r2SCAN meta-GGA gives the (001) surface of Hf2Bi in C2/m a surface energy of 0.66 J/m2.
r2SCAN meta-GGA predicts that the (221) surface of Mo3Zn2N in P4132 has a surface energy of 2.20 J/m2.
r2SCAN meta-GGA gives the (102) surface plane of AlAuZn2Te4 in I-42m a surface energy of 0.27 J/m2.
r²SCAN+rVV10 predicts that the (312) surface of AgCuAl2S4 in I-4 has a surface energy of 0.83 J/m2.
r²SCAN+rVV10 predicts that the (20-1) surface of Sb3AsS4Br4 in P1 has a surface energy of 0.21 J/m2.
r²SCAN+rVV10 gives the (10-11) surface of Sr2AgAsTe in P63/mmc (remark: may be polar) a surface energy of 0.87 J/m2.
r2SCAN meta-GGA gives the (001) surface of RbKNb2O6 in P4mm (remark: may be polar) a surface energy of 0.74 J/m2.
r2SCAN meta-GGA predicts that the (001) surface plane of Gd2LiNaSi4N8 in Pca21 (remark: may be polar) has a surface energy of 2.06 J/m2.